Simulation summary

free-standing (-111) slab of monoclinic (P21/c) ZrO2 with 6 cation layers, Ba-doped at the slab center, 1 Ba on Zr sites and 1 oxygen vacancy per 44 Å², unpassivated / one-shot HSE06 on r2SCAN+rVV10 orbitals and geometries (remark: not checked against measurements) / solution energy per Ba, taking up rock-salt BaO and giving off monoclinic ZrO2: 1.814 eV per Ba